When a disordered solid solution of CuAlTe₁.₂₅S₀.₇₅ (I4̄2d, tetragonal) is calculated with HSE06, the energy gap Eg from the VBM to the CB valley at k ≈ (0.06, 0, 1) is 2.32 eV.
When a disordered solid solution of HfSe₁.₅S₁.₅ (P2₁/m, monoclinic) is calculated with HSE06, the band gap to the lowest conduction band at (0.5, 0, −0.5) on the Brillouin zone boundary is 1.59 eV and the band gap to the lowest conduction band at (0, 0, 0.5) on the Brillouin zone boundary is 1.63 eV.
We ran HSE06 on a random alloy of Sr0.7Ba2.3V2O8 (R-3m) and found that its energy gap Eg from the VBM to the CB valley at k ≈ (0.38, 0, 1.13) is 5.44 eV and its energy gap to the conduction band edge at the Γ point is 5.63 eV.
We ran HSE06 on a random alloy of Mo0.487W0.513S2 (R3m) and found that its energy gap Eg from the VBM to the CB valley at k ≈ (0.18, 0.18, 0) is 1.54 eV.
When a disordered solid solution of Mo₀.₁₁₉Cr₀.₈₈₁Si₂ (P6₂22, hexagonal) is calculated with HSE06, the Ec(K) − E_VBM is 1.54 eV.
When a disordered solid solution of GaP₀.₂₅₅As₀.₇₄₅ (F4̄3m, cubic) is calculated with HSE06, the band gap from the valence band maximum to the conduction band edge at L is 1.90 eV and the energy gap Eg from the VBM to the CB valley at k ≈ (0.85, 0, 0) is 2.03 eV.
We ran HSE06 on a random alloy of ZnSn0.125Si0.875As2 (I-42d) and found that its energy gap Eg from the VBM to the CB valley at k ≈ (0.06, 0, 1) is 1.79 eV and its band gap to the lowest conduction band at (0.5, 0.5, 0) on the Brillouin zone boundary is 1.89 eV.
We ran HSE06 on a disordered solid solution of Ga₀.₉Sc₀.₁TaO₄ (P2/c, monoclinic) and found that its energy gap Eg from the VBM to the CB valley at k ≈ (0.29, 0.49, 0.35) is 5.39 eV, its energy gap Eg from the VBM to the CB valley at k ≈ (0.12, 0, 0.36) is 5.47 eV, its band gap to the lowest conduction band at (0, 0.5, 0) on the Brillouin zone boundary is 5.57 eV and its energy gap Eg from the VBM to the CB valley at k ≈ (0.36, 0, −0.39) is 5.64 eV.